According to r²SCAN0, MgZnV2O6 in Amm2 (spins up-up-down) has a magnetization M of 0.07 μ_B/atom.

At the PBEsol+DMFT level, IrCo₂PdGa₄ in C2/m, #12 (R3̄m site ordering) shows a largest persistent d-electron local moment in the paramagnet of 0.551 μ_B, a max. d-shell μ_inst of 1.453 μ_B and a quasiparticle mass enhancement of 1.804.

At the rev-vdW-DF2 level, TiMnTe4 in C2/m (at 8 GPa) shows a magnetization M of 0.37 μ_B/atom.

At the vdW-DF-C09 level, FeHgO in C2/m, #12 (alternating spin-up and spin-down (010) planes) (remark: doubtful: the cells may differ in a second way, such as a distortion that only some of them made, so their differences needn't come from the stated change) shows an average DOS within approximately ±0.2 eV of the Fermi level of 0.895 states/eV per atom.

At the WC level, Pb2CaB6O12 in R-3 (remark: doubtful: it includes the strain energy of another functional's geometry) shows an enthalpy of formation of -2.33 eV atom⁻¹.

At the hybrid DFT (HSE06) level, KMg₄PAs₂ in P4/mmm, #123 (at a pressure of 4 GPa) shows a theoretical VBM–CBM gap of 1.50 eV.

At the hybrid DFT (HSE06) level, Zn₂SeS in P4̄m2, #115 shows a volume per atom of 21.5 Å³ per atom.

At the PET-OMAD-S (machine-learned potential) level, BaMgAgGa in R3m, #160 (uniaxial strain ε = +1.2% along [0001]) shows a volume per atom of 27.8 Å³ per atom.

At the GLLB-SC level, zinc telluride in P6₄22, #181 (at a pressure of 8 GPa) shows a theoretical lowest direct bandgap of 1.522 eV. Experimentally, ZnTe (cubic, F-43m) at ambient pressure has a band gap of 2.2 eV (298 K).

At the DFT-LDA level, KAuS2O8 in P-1 (remark: doubtful) shows an electron band mass of 4.92 m₀.

According to DFT (PBEsol), V₇Cu in Im3̄m, #229 has an average DOS within approximately ±0.2 eV of the Fermi level of 1.256 states/eV per atom, a G_VRH of 55.74 GPa, a Young's modulus (Voigt–Reuss–Hill average) of 152.8 GPa, an elastic stiffness c11 of 288.2 GPa, an elastic stiffness c12 of 150.1 GPa and an elastic stiffness c44 of 48.27 GPa.

According to HSE12, Nb₂TaW₆ in C2/m, #12 has a theoretical VBM–CBM gap of 0.00 eV.

According to SevenNet-l3i5+D3(BJ) (machine-learned potential), Sr₄PSbICl in P1, #1 has a polycrystalline transverse sound velocity of 1.853 km/s and an elastic Debye temperature θD of 189.8 K.

At the MACE-MPA-0 (machine-learned potential) level, Mg₂LaNbO₆ in C2/m, #12 shows a volume per atom of 13.9 Å³ per atom.

According to LAK, YTiMoIr₂ in I4̄m2, #119 (remark: doubtful: it includes the strain energy of another functional's geometry) has an enthalpy of formation of -0.74 eV atom⁻¹.

At the DFT (PBEsol) level, Cs₄Ca₂Cl₄IBr₃ in Amm2, #38 (uniaxial strain ε = +0.5% along [010]) shows an electron band mass of 0.36 m₀.